Simulation summary

amorphous InGaZnO4 of low density (5.24 g/cm³), O atom (bonded to 2 In and 2 Zn at 1.99 to 2.26 Å), defect-free, quenched sample 1; HSE06 on r²SCAN geometries (remark: such values missed their lab check; a learned potential made the glass); ¹⁷O NMR quadrupolar coupling parameter C_Q -1.68 MHz